Simulation summary

| crystal | space group | theory | bulk modulus B [GPa] |
|---|---|---|---|
| Ba2Sc8Ir5Cu3 | I4/mmm | r2SCAN | 31 |
| OsRu₂W | Cmcm | r2SCAN | 355 |
| Li5Ta6Se12 | P-31m | r2SCAN | 64 |
| double perovskite Ba₂LiO₆Os | - | r2SCAN+U | 94 |